perovskite SrTiO3 with 4 Ca for Sr in 8 formula units, one quasi-random cell, (110) film at +2% biaxial strain, space group P1 / GGA-PBEsol (remark: not checked against measurements; for one orientation of the dopants) / mean of the two in-plane principal stresses (tension taken as positive) 6.1 GPa